[ωB97X-D3(BJ)] gaseous CrOCl3, name: trichlorooxochromium: lowest Hirshfeld spin population on one Cl atom = 0.03, highest Hirshfeld spin population on one Cl atom = 0.07
[ωB97X-D3(BJ)] gaseous MoPhCl5⁻, doublet, anion of: pentachloro(phenyl)molybdenum: lowest Hirshfeld spin population on one Cl atom = -0.01, highest Hirshfeld spin population on one Cl atom = 0.06
[ωB97X-D3(BJ)] gaseous WOCl3⁻, triplet, anion of: trichlorooxotungsten: lowest Hirshfeld spin population on one Cl atom = 0.12, highest Hirshfeld spin population on one Cl atom = 0.13
[ωB97X-D3(BJ)] gaseous B(vinyl)Cl2⁻, doublet, anion of: dichloro(vinyl)borane: lowest Hirshfeld spin population on one Cl atom = 0.06, highest Hirshfeld spin population on one Cl atom = 0.07
[ωB97X-D3(BJ)] gaseous Nb(vinyl)Cl4⁻, doublet, anion of: tetrachloro(vinyl)niobium: lowest Hirshfeld spin population on one Cl atom = 0.00, highest Hirshfeld spin population on one Cl atom = 0.06
[ωB97X-D3(BJ)] gaseous IrMeCl3, name: trichloro(methyl)iridium: lowest Hirshfeld spin population on one Cl atom = 0.08, highest Hirshfeld spin population on one Cl atom = 0.13
[ωB97X-D3(BJ)] gaseous CoFCl2⁺, quartet, rearranged, cation of: dichlorofluorocobalt: lowest Hirshfeld spin population on one Cl atom = 0.03, highest Hirshfeld spin population on one Cl atom = 0.04
[ωB97X-D3(BJ)] gaseous SiHCl3⁻, doublet, anion of: trichlorosilane (TCS): lowest Hirshfeld spin population on one Cl atom = 0.06, highest Hirshfeld spin population on one Cl atom = 0.17